Computed values

crystal  system  functional  remark  result
In-Zn-O in the amorphous phase (In:Zn at. ratio 1:3)  interstitial H (charge 0; as H on metal; nearest metals Zn at 1.7 Å, Zn at 1.9 Å, In at 2.1 Å, In at 2.7 Å and Zn at 3.1 Å)  DFT (r2SCAN)  not checked against measurements; a learned potential made the glass; the structure isn't a minimum in HSE06; this form is never the stable one in HSE06  rms width of the whole ESR spectrum from In, Ga and H hyperfine coupling 18.4 mT; residual In, Ga and H hyperfine-induced ESR width without the dominant nucleus (SD of the full spectrum about its centre) 13.9 mT; participation ratio P of the spin distribution (~150-atom cell, whole cell = 1) 0.067
a-InGaZnO (In:Ga:Zn = 1:4:1)  O vacancy (charge +1)  LAK on r2SCAN geometries  not checked against measurements; a learned potential made the glass; such forms are almost never the stable ones; some sites may ionize in a larger cell  mean overall electron spin resonance rms line width due to In, Ga and H hyperfine structure across 29 sites 165.2 mT; SD of the complete ESR hyperfine pattern from In, Ga and H (minimum of 29 sites) 34.2 mT; highest root-mean-square width of the overall ESR hyperfine envelope from In, Ga and H nuclei among 29 sites 871.0 mT; 1σ spread over 29 sites in the rms width of the full EPR spectrum due to In, Ga and H hyperfine splittings 196.2 mT
amorphous In-Ga-Zn oxide (In:Ga:Zn = 2:1:2)  interstitial H (charge 0; as H on metal; nearest metals Zn at 1.7 Å, Zn at 2.0 Å, In at 3.1 Å, Ga at 3.1 Å and Zn at 3.3 Å)  HSE06 on r2SCAN geometries  not checked against measurements; a learned potential made the glass; the structure isn't a minimum in HSE06; this form is never the stable one in HSE06  rms width of the whole ESR spectrum from In, Ga and H hyperfine coupling 16.8 mT; residual In, Ga and H hyperfine-induced ESR width without the dominant nucleus (SD of the full spectrum about its centre) 7.5 mT; participation ratio P of the spin distribution (~160-atom cell, whole cell = 1) 0.034
Ga-Zn-O in the amorphous phase (Ga:Zn at. ratio 1:5)  O vacancy (charge +1; the missing O was bonded to 2 Ga and 1 Zn; nearest metals Ga at 1.6 Å, Zn at 1.8 Å, Ga at 2.1 Å, Zn at 3.4 Å and Zn at 3.4 Å)  DFT (r2SCAN)  not checked against measurements; a learned potential made the glass; this form is never the stable one in HSE06  rms width of the whole ESR spectrum from In, Ga and H hyperfine coupling 65.1 mT; residual In, Ga and H hyperfine-induced ESR width without the dominant nucleus (SD of the full spectrum about its centre) 1.2 mT; participation ratio P of the spin distribution (~150-atom cell, whole cell = 1) 0.054
a-InGaZnO (In:Ga:Zn = 1:3:2)  O vacancy (charge +1; the missing O was bonded to 1 In, 1 Ga and 1 Zn; nearest metals Zn at 1.7 Å, Ga at 1.9 Å, In at 2.6 Å, Ga at 3.0 Å and Ga at 3.0 Å)  LAK on r2SCAN geometries  not checked against measurements; a learned potential made the glass; this form is never the stable one in HSE06  rms width of the whole ESR spectrum from In, Ga and H hyperfine coupling 70.0 mT; residual In, Ga and H hyperfine-induced ESR width without the dominant nucleus (SD of the full spectrum about its centre) 8.9 mT; participation ratio P of the spin distribution (~170-atom cell, whole cell = 1) 0.045
amorphous form of Ga₂O₃  O vacancy holding one H (charge 0; as H on metal; the missing O was bonded to 3 Ga; nearest metals Ga at 1.8 Å, Ga at 2.0 Å, Ga at 2.6 Å, Ga at 2.7 Å and Ga at 3.0 Å)  LAK on r2SCAN geometries  not checked against measurements; a learned potential made the glass; it may ionize in a larger cell; this form is never the stable one in HSE06  rms width of the whole ESR spectrum from In, Ga and H hyperfine coupling 114.6 mT; residual In, Ga and H hyperfine-induced ESR width without the dominant nucleus (SD of the full spectrum about its centre) 15.0 mT; participation ratio P of the spin distribution (~180-atom cell, whole cell = 1) 0.037
a-InGaZnO (In:Ga:Zn = 1:3:6)  O vacancy holding one H (charge 0; as H on metal; the missing O was bonded to 1 In, 1 Ga and 2 Zn; nearest metals Zn at 1.7 Å, Zn at 1.9 Å, Ga at 2.2 Å, In at 2.3 Å and Zn at 2.8 Å)  LAK on r2SCAN geometries  not checked against measurements; a learned potential made the glass; it may ionize in a larger cell; this form is never the stable one in HSE06  rms width of the whole ESR spectrum from In, Ga and H hyperfine coupling 18.8 mT; residual In, Ga and H hyperfine-induced ESR width without the dominant nucleus (SD of the full spectrum about its centre) 10.4 mT; participation ratio P of the spin distribution (~150-atom cell, whole cell = 1) 0.070
amorphous InGaZnO4 of low density (5.24 g/cm³)  O vacancy (charge +1; the missing O was bonded to 1 In, 2 Ga and 1 Zn; nearest metals Ga at 1.8 Å, Ga at 1.9 Å, In at 2.7 Å, Zn at 2.9 Å and Zn at 3.7 Å)  LAK on r2SCAN geometries  not checked against measurements; a learned potential made the glass; this form is never the stable one in HSE06  rms width of the whole ESR spectrum from In, Ga and H hyperfine coupling 75.1 mT; residual In, Ga and H hyperfine-induced ESR width without the dominant nucleus (SD of the full spectrum about its centre) 11.5 mT; participation ratio P of the spin distribution (~170-atom cell, whole cell = 1) 0.042
amorphous In-Ga-Zn oxide (In:Ga:Zn = 2:1:1)  O vacancy holding two H (charge +1; as two H on metals; the missing O was bonded to 1 In, 1 Ga and 2 Zn; nearest metals In at 1.8 Å, Zn at 2.2 Å, Zn at 2.2 Å, Ga at 2.3 Å and Zn at 3.5 Å)  DFT (r2SCAN)  not checked against measurements; a learned potential made the glass; the structure isn't a minimum in HSE06; this form is never the stable one in HSE06  rms width of the whole ESR spectrum from In, Ga and H hyperfine coupling 41.1 mT; residual In, Ga and H hyperfine-induced ESR width without the dominant nucleus (SD of the full spectrum about its centre) 12.6 mT; participation ratio P of the spin distribution (~170-atom cell, whole cell = 1) 0.066
In-Ga-O in the amorphous phase (In:Ga at. ratio 1:1)  O vacancy (charge +1; the missing O was bonded to 2 In and 1 Ga; nearest metals Ga at 1.7 Å, In at 1.9 Å, In at 2.7 Å, Ga at 3.1 Å and Ga at 3.3 Å)  HSE06 on r2SCAN geometries  not checked against measurements; a learned potential made the glass; this form is never the stable one in HSE06  rms width of the whole ESR spectrum from In, Ga and H hyperfine coupling 179.4 mT; residual In, Ga and H hyperfine-induced ESR width without the dominant nucleus (SD of the full spectrum about its centre) 48.0 mT; participation ratio P of the spin distribution (~180-atom cell, whole cell = 1) 0.039
Ga-Zn-O in the amorphous phase (Ga:Zn at. ratio 1:1)  interstitial H (charge 0; as H on metal; nearest metals Zn at 1.7 Å, Zn at 2.0 Å, Ga at 3.0 Å, Ga at 3.1 Å and Ga at 3.1 Å)  HSE06 on r2SCAN geometries  not checked against measurements; a learned potential made the glass; this form is never the stable one in HSE06  rms width of the whole ESR spectrum from In, Ga and H hyperfine coupling 16.4 mT; residual In, Ga and H hyperfine-induced ESR width without the dominant nucleus (SD of the full spectrum about its centre) 1.4 mT; participation ratio P of the spin distribution (~160-atom cell, whole cell = 1) 0.039
amorphous In-Ga-Zn oxide (In:Ga:Zn = 5:1:6)  O vacancy holding one H (charge 0; as H on metal; the missing O was bonded to 3 In and 1 Zn; nearest metals Zn at 1.9 Å, In at 2.5 Å, Zn at 2.6 Å, In at 2.6 Å and In at 2.8 Å)  DFT (r2SCAN)  not checked against measurements; a learned potential made the glass; the structure isn't a minimum in HSE06; it may ionize in a larger cell; this form is never the stable one in HSE06  rms width of the whole ESR spectrum from In, Ga and H hyperfine coupling 293.4 mT; residual In, Ga and H hyperfine-induced ESR width without the dominant nucleus (SD of the full spectrum about its centre) 44.0 mT; participation ratio P of the spin distribution (~160-atom cell, whole cell = 1) 0.099